| crystal | space group | system | functional | remark | result |
|---|---|---|---|---|---|
| SiO2/GaN stack with interfaces on the polar GaN faces | - | O atom (bonded to 2 Si at 1.60 to 1.64 Å with an angle of 156°; 2.4 Å from the defect's centre; 1.5 Å into the amorphous SiO2 from the interface at the N face (000-1) of GaN) at interstitial H (charge +1; 0.1 Å into the amorphous SiO2 from the interface at the N face (000-1) of GaN) in a stack | DFT-HSE06 | one small model of the interface | ground-state IAO charge of O -0.90 e |
| amorphous Ga-Zn oxide (Ga:Zn = 5:1) | - | Ga atom (bonded to 4 O; 3.37 Å from the defect) at interstitial H (charge -1; as H on metal; nearest metals Ga at 1.6 Å, Zn at 2.2 Å, Zn at 2.8 Å, Ga at 2.9 Å and Ga at 3.0 Å) | DFT-r2SCAN | such values missed their lab check; a learned potential made the glass; usually not the lowest form at this charge; the sign means little, as η is near 1 | NQCC C_Q for Ga-71 10.8 MHz; asymmetry parameter η of the electric field gradient tensor 0.90 |
| θ-CuAl2(101), Al/Cu-terminated, covered by an atomic F adlayer | - | 1.41 nm² cell | optB88-vdW//rev-vdW-DF2 | not checked against measurements | average formation energy per adsorbate with respect to F2 gas, 0.7 adsorbates/nm² -4.34 eV |
| m-phase HfO2(010) film between TiN(001) contacts with 7.5 added oxygen atoms per square nanometer | - | N atom (bonded to 5 Ti at 2.01 to 2.20 Å; 2.9 Å from the defect's centre; 2.5 Å into the electrode from the electrode's outer plane) at interstitial O (2.4 Å into the electrode from the electrode's outer plane) in a stack | LAK ΔSCF on r²SCAN geometries | atoms' shifts narrowly missed their lab check; one small model of the interface; includes a wider rearrangement of the stack | N 1s core-electron binding energy (CEBE) from the Fermi level, with one-line calibration to experiment 396.26 eV; ΔEB(N 1s) relative to the electrode-interior average without the defect -0.73 eV |
| a single Sn adatom at a B step (with a triangular microfacet) of Au(111) | - | - | transition-state theory on r²SCAN+rVV10 | this method missed its lab check on barriers; only a scale, as the barrier is under 3 kT | terrace hopping rate per path at 100 °C 1.2e+11 s⁻¹; terrace hopping rate per path at 250 °C 2.6e+11 s⁻¹; terrace hopping rate per path at 400 °C 4e+11 s⁻¹ |
| amorphous indium gallium oxide with an atomic In:Ga ratio of 1:1 | - | O atom (bonded to 1 In and 2 Ga; 3.44 Å from the defect) at an O vacancy holding two H (charge +2; as one H on metal and a hydroxyl; the missing O was bonded to 2 In and 1 Ga; nearest metals Ga at 1.8 Å, In at 2.3 Å, In at 2.9 Å, In at 3.7 Å and Ga at 3.7 Å) | HSE06 on r²SCAN geometries | such values missed their lab check; a learned potential made the glass | electric quadrupole coupling constant C_Q of the O-17 nucleus 5.06 MHz |
| R3m InGaZnO4 with 11.1% of the Zn atoms replaced by Pb (1.4×10²¹ cm⁻³) | - | crystal with Ga and Zn in separate layers, periodic array of neutral dopants, at the undoped r2SCAN lattice, no spin-orbit coupling | LAK on r²SCAN geometries | not checked against measurements | CB velocity ratio (doped/undoped, corrected for zone folding, at the EF expected for 1 e⁻ per dopant) 0.91; conduction-band unfolding weight at the nominal Fermi energy for one electron per impurity 83 %; site-projected CB weight on Pb (at the filling level for 1 electron/dopant) 2.9 %; CB weight on replaced host atom (undoped, at EF for n = N_dopant) 0.9 % |
| amorphous In-Ga-Zn-O (In:Ga:Zn = 2:1:3) | - | In atom (bonded to 5 O and 1 H; to 6 O without the defect; 1.96 Å from the defect) at an O vacancy holding one H (charge +1; as H on metal; the missing O was bonded to 1 In, 1 Ga and 1 Zn; nearest metals Zn at 1.9 Å, In at 2.2 Å, In at 3.0 Å, Zn at 3.1 Å and Zn at 3.1 Å) | LAK on r²SCAN geometries | such values missed their lab check, which had only other elements; a learned potential made the glass; includes a lasting rearrangement of the glass | ¹¹⁵In nuclear quadrupole coupling constant (C_Q) -260 MHz |
| NO on clean Pd(111) | - | coverage 0.95 per nm², intact | r²SCAN+rVV10 | this method missed its lab check | adsorption energy, negative when adsorption is favourable -2.55 eV |
| amorphous gallium zinc oxide with an atomic Ga:Zn ratio of 1:5 | - | O atom (neighbours Ga at 1.88 Å (which has 4 O), Zn at 1.96 Å (4 O), Zn at 2.09 Å (4 O), Zn at 2.18 Å (4 O); 2.66 Å from the defect) at an O vacancy (charge +2; the missing O was bonded to 1 Ga and 2 Zn; nearest metals Zn at 2.3 Å, Zn at 2.6 Å, Zn at 2.7 Å, Zn at 2.7 Å and Ga at 3.1 Å) | LAK with a full core hole on r²SCAN geometries | such values missed their lab check; a learned potential made the glass; includes a lasting rearrangement of the glass | change in oxygen K-edge X-ray absorption onset energy from that of the same atom without the defect -0.22 eV; ΔE_centroid (O K-edge XAS, relative to the same atom without the defect) 0.24 eV |
| glassy Ga2O3 | - | O atom (bonded to 3 Ga; 2.87 Å from the defect) at interstitial H (charge -1; as a hydroxyl; nearest metals Ga at 2.4 Å, Ga at 2.5 Å, Ga at 2.7 Å, Ga at 2.7 Å and Ga at 2.8 Å) | HSE06 on r²SCAN geometries | such values missed their lab check; a learned potential made the glass; metals trap two of the electrons | electric quadrupole coupling constant C_Q of the O-17 nucleus 4.07 MHz |
| wet-etch step in which H3PO4 in water breaks the In-N bond of the InN cluster model In(OH)2(H2O)-NH2 | - | 3 further explicit waters, etchant at 1 mol/L, a path on which the metal first binds the new group | ωB97M-V/SMD//B3LYP-D4 | this method missed its lab check; includes the metal's uptake of water; the metal may hold too few waters | electronic energy of intermediate I1 (bond retained, non-aqua ligand newly attached to the metal) measured from the separated-reactant limit -162.2 kJ/mol; relative electronic energy of TS2 (In–O bond forming, separated reactants = 0) -139.6 kJ/mol; electronic energy of the second intermediate (bond intact, new non-water ligand on the metal) relative to separated reactants -150.1 kJ/mol; electronic energy ΔE of the third TS (rupture of the In–N bond) measured from the isolated reactants -95.6 kJ/mol |
| gallium mononitride | P63mc | recoiling N atom, wurtzite structure, bonded to 4 Ga, 192-atom cell at 0 K, kicked about 3° off [11-20], 38° from pointing at a bonded neighbour, on a line that passes 0.2 Å from the N atom 3.2 Å ahead, one trajectory after a recoil of 15.7 eV | r²SCAN molecular dynamics | - | recoil atom displacement after 2.29 fs 0.33 Å; recoil atom displacement after 3.83 fs 0.54 Å; recoil atom displacement after 5.4 fs 0.74 Å; recoil atom displacement after 7.96 fs 1.01 Å; recoil atom displacement after 12.02 fs 1.37 Å; recoil atom displacement after 17.34 fs 1.79 Å |
| gaseous Mg(CF3)Cl | - | name: chloro(trifluoromethyl)magnesium | binary-encounter-Bethe (BEB) theory on G0W0 levels//ωB97X-D3(BJ) | not checked against measurements | σ_ion (total, electron impact, 100 eV) 10.7 Å²; σ_ion (total, electron impact, 200 eV) 9.04 Å²; σ_ion (total, electron impact, 500 eV) 5.61 Å²; σ_ion (total, electron impact, 1000 eV) 3.49 Å² |
| m-hafnium(IV) oxide | - | (C_O + Lu_Hf) complex, charge +2, spin 1/2, on the O site with 3 Hf at a mean 2.08 Å, about C1 symmetry, nucleus: Hf with 6 O at 2.06 to 2.22 Å and 1 C at 2.30 Å, 2.3 Å from the atom with the most spin | r²SCAN on HSE06 geometries | the isotropic part lacks core polarization | A_iso(¹⁷⁷Hf) 36.4 MHz; ¹⁷⁷Hf anisotropic hyperfine parameter b (A∥ = a + 2b) 11.2 MHz |
| surface-hydroxylated anatase TiO2(001) (4.7 OH_t/nm²) | - | surface Ti atom (bonded to 6 O; 1.5 Å below the adsorbate-free surface's top heavy atom; one of 2 alike) beside intact adsorbed HfBr4, coverage 0.78 per nm² | r²SCAN ΔSCF on r²SCAN+rVV10 geometries | its lab check passed, but had no case like this; the real surface's full reconstruction is left out; less sure, as electrons probably drifted into a level that the hole pulls down; less sure for a transition metal in a compound | Ti 2p3/2 relative binding energy (substrate line set to zero) -0.37 eV; ΔBE_final(Ti 2p3/2) vs. substrate peak 0.20 eV |